Q: What does ωB97X-D3(BJ) give for an intermediate of the gas-phase ligand exchange ZrF4 + Al(N(CH3)2)3 → Zr(N(CH3)2)F3 + Al(N(CH3)2)2F (singlet, with both the old and the new bonds)?
A: The scissile Zr–F bond distance is 2.26 Å, the Zr-F MBO (bond broken on reaction) is 0.29, the scissile Al–N bond distance is 1.88 Å, the Al-N MBO (bond broken on reaction) is 0.73, the d(Zr–N) for the bond formed by the reaction is 2.37 Å and the Zr-N MBO (bond formed on reaction) is 0.42.